At the DFT (r2SCAN) level, Ba2MoN3 in P-1 shows a mean Bader atomic volume of barium of 25.4 Å³, a mean Bader atomic volume of molybdenum of 13.1 Å³ and a mean Bader atomic volume of nitrogen of 17.8 Å³.